First-principles data

crystal	space group	theory	formation energy [eV/atom]
monoclinic barium digermanate	C2/m, #12	r²SCAN	-2.23
monoclinic Ca3Ba3Li8Si4N12	C2, #5	r2SCAN+rVV10	-1.11
trigonal PbHg3Hf4Sc4B12	P3m1, #156	r²SCAN	-0.81
tetragonal W12Ta10BaAs4	P4/mmm, #123	r2SCAN+rVV10	-0.28